Calculated properties

crystal  symmetry  functional  result
Co1 O14 S2 Sm2 Te2  P-1  r2SCAN+U  mean Sm Bader volume 15.0 Å3; mean Co Bader volume 8.9 Å3; mean Te Bader volume 19.7 Å3; mean S Bader volume 3.5 Å3; mean O Bader volume 15.1 Å3
Al2 Rh13  P-1  r2SCAN  mean Rh Bader volume 15.0 Å3; mean Al Bader volume 5.5 Å3
C4H10Bi  P21/c  r2SCAN+rVV10  mean C Bader volume 10.3 Å3; mean Bi Bader volume 35.6 Å3; mean H Bader volume 6.6 Å3
Pa1 Po3 Tl2  C2/m  r2SCAN+rVV10  mean Pa Bader volume 25.2 Å3; mean Tl Bader volume 32.9 Å3; mean Po Bader volume 45.1 Å3